First-principles data

With r2SCAN+rVV10, we obtain for Hg$_2$SiSe$_4$ (No. 82) a B$_0$ of 40 GPa.

With r2SCAN, we obtain for VFe$_2$Co (No. 216) a formation energy per atom of -0.10 eV per atom.

With r2SCAN, we obtain for the (116) surface of Mg$_5$ZnSn$_6$Sb$_{12}$ (No. 82) an E$_{surf}$ of 0.52 J m⁻².

Calculations on Ru2VSi (P4/mmm) with r2SCAN yield a V/N of 12.9 Å^3/atom.

Calculations on CuCoO$_2$ (No. 194) (temperature: 300) with Boltzmann equation in r2SCAN+U yield an isotropically averaged lattice contribution to the thermal conductivity at 300 K (DFT+U, r2SCAN functional) of 121.5 W/(m K), a lattice thermal conductivity along the least conductive direction at 300 K (BTE, r2SCAN+U) of 120.84 W/(m K), a r2SCAN+U Boltzmann-transport phonon thermal conductivity anisotropy factor (highest/lowest direction) at T = 300 K of 1.02, a mean relative phonon linewidth at 300 K (BTE, r2SCAN+U) of 1.62 % and a κ$_C$/(κ$_P$ + κ$_C$) at T = 300 K (r2SCAN+U phonon BTE) of 0.08 %.

With r2SCAN+rVV10, we obtain for Cs$_2$RbAg$_2$GaS$_4$ (No. 14) a volumetric mass density of 4.05 g/cm³, an energy above the convex hull of competing phases of 38 meV per atom and a cohesion energy of 3.37 eV per atom.

With r2SCANh, we obtain for LaTaO$_4$ (No. 61) a calculated bandgap energy of 4.13 eV.

Calculations on Ni$_6$Pd (No. 148) with r2SCAN yield a shear modulus of 91 GPa and a Young modulus of 239 GPa.

Calculations on ZrSnTe$_3$ (No. 148) with strained cells' levels (r2SCAN, without spin-orbit coupling) yield a hole deformation potential of 2.2 eV.

Calculations on ZnAl$_2$SnN$_4$ (No. 82) with r2SCANh yield a formation energy per atom of -0.86 eV per atom.

Calculations on Ca$_2$La$_2$TeSe$_3$ (No. 166) with r2SCAN+rVV10 yield a formation energy per atom of -2.11 eV per atom.

With Boltzmann equation in PET-OMat, on a structure that the potential relaxed and DFT didn't, we obtain for Mg$_4$VO$_5$ (No. 166) (temperature: 300) an average phonon thermal conductivity at 300 K from Boltzmann transport with an ML potential of 18.40 W/(m K), a lattice thermal conductivity along the most conductive direction at 300 K from the Boltzmann transport equation with a machine-learned potential of 20.21 W/(m K), a κ$_L$ along the lowest-κ direction at 300 K (MLIP, BTE) of 14.77 W/(m K), a max-to-min anisotropy ratio of the phonon thermal conductivity at 300 K from BTE calculations with a machine-learned force field of 1.37, a Tr(κ$_L$)/3 of the isotope-pure crystal at 300 K from the phonon Boltzmann equation with an ML interatomic potential of 20.00 W/(m K) and a 4ph share of the total scattering rate of heat-carrying phonons at 300 K (phonon BTE with an ML potential) of 11.4 %.